DFT results

[HISS] BaY2O3 in C2/m: theoretical energy gap = 0.00 eV
[MN12-SX] ZrO2 in Pca21: theoretical energy gap = 5.75 eV [observed: ZrO2 (phase not stated): band gap 5.8 eV (gate oxide)]
[evGW0@r²SCAN] ordered Hf0.5Zr0.25Ti0.25SSe in P1: theoretical energy gap = 1.25 eV
[DFT-HSE06] Al7P2Sb5 in R3m, on the lattice of Ga7P2Sb5: theoretical energy gap = 0.96 eV
[DFT-HSE06] K2PbSe2O8 in R-3m: theoretical energy gap = 5.30 eV
[OFR2] HgSnSe in Cmme, at 6 GPa: theoretical energy gap = 0.00 eV
[DFT-PBEsol] TlNaTeBr4Cl2 in C2: theoretical energy gap = 1.92 eV
[DFT-PBEsol] Pb3Se2Te in C2/c: theoretical energy gap = 0.30 eV
[GW (G0W0@HSE06)] Co2P2O7 (dicobalt diphosphate) in C2/m: theoretical energy gap = 6.21 eV
[PBEsol0] ordered Al0.25In0.75N in P-43m: theoretical energy gap = 2.16 eV
[DFT-r2SCAN] CdHg2STe2 in P3m1, lattice parameters set to MgHg2STe2 values: theoretical energy gap = 0.00 eV
[HISS+SOC] ordered Ta3Te1.5S0.5 in Amm2, uniaxial [010] strain of -3%, laterally clamped: theoretical energy gap = 0.00 eV